First-principles data

Task: estimate the r2SCAN+rVV10 result for monoclinic RbBePaSe₄ [P2₁/m, No. 11].
Answer: quadrupole coupling size (Be) 0.130 MHz and highest NQR line (Be) 0.072 MHz

Q: What does r2SCAN give for Nb2V3Mo2 [R-3m]?
A: The quadrupole coupling size (Mo) is 0.596 MHz and the highest NQR line (Mo) is 0.172 MHz.